Simulation summary

the study of adsorption in HSE06 (starting from r²SCAN's structures) predicts that the cubic gallium monophosphide(110) surface (slab: large) has a H₂O adsorption energy (HSE06) of -0.87 eV.
the study of adsorption in HSE06 (starting from r²SCAN's structures) gives the (001) surface of Ca2V2O7 in P-1 (slab: large) a H₂O adsorption energy (HSE06) of -0.82 eV.
the study of adsorption in HSE06 (starting from r²SCAN's structures) predicts that the (10-10) surface of Zn2InGaO5 in P63/mmc has a H₂O adsorption energy (HSE06) of -1.00 eV, a NH₃ adsorption energy (HSE06) of -1.10 eV and a HSE06 adsorption energy difference (H₂O minus NH₃) of 0.10 eV.
the study of adsorption in HSE06 (starting from r²SCAN's structures) predicts that the monoclinic lanthanum orthotantalate(100) surface has a H₂O adsorption energy (HSE06) of -0.73 eV.
the study of adsorption in HSE06 (starting from r²SCAN's structures) predicts that the inverse trirutile Cr₂WO₆(001) surface in P4₂/mnm, no. 136 has a H₂O adsorption energy (HSE06) of -1.27 eV, a NH₃ adsorption energy (HSE06) of -1.28 eV and a HSE06 adsorption energy difference (H₂O minus NH₃) of 0.01 eV.
the study of adsorption in HSE06 (starting from r²SCAN's structures) gives the Y₂FeCrO₆(111) surface in P2₁/c, no. 14 a H₂O adsorption energy (HSE06) of -1.05 eV.
the study of adsorption in HSE06 (starting from r²SCAN's structures) gives the fergusonite lutetium orthotantalate(010) surface in C2/c, no. 15 a H₂O adsorption energy (HSE06) of -0.83 eV.